r2SCAN meta-GGA predicts that a Zn atom (neighbours O at 1.88, 1.92, 2.07 and 2.18 Å; H at 1.74 Å; nearest metal Zn at 2.72 Å; 1.74 Å from the defect) at an O vacancy holding two H (charge +1; as two H on metals; the missing O was bonded to 2 In and 2 Zn; nearest metals In at 2.0 Å, In at 2.2 Å, Zn at 2.2 Å, Zn at 2.3 Å and Ga at 3.4 Å) in a-InGaZnO$_{4}$ (low density, 5.24 g/cc) (remark: a learned potential made the glass; this form is never the stable one in HSE06) has a net s spin on the atom (in its PAW sphere) of -0.012 electrons, a net p spin on the atom (in its PAW sphere) of -0.001 electrons and a net d spin on the atom (in its PAW sphere) of 0.086 electrons.